DFT results

According to DFT (r2SCAN), half-Heusler BiCoHf has a heat of formation of -0.3 eV/atom.
At the DFT (PBEsol) level, WNbB (Cmcm) shows a heat of formation of -0.6 eV/atom.
At the hybrid DFT (HSE06) level, NiPdSi2 (Pmn2_1) (remark: doubtful: it includes the strain energy of another functional's geometry) shows a heat of formation of -0.5 eV/atom.
At the DFT (PBEsol) level, BaSiTe3 (P-1) shows a heat of formation of -0.7 eV/atom.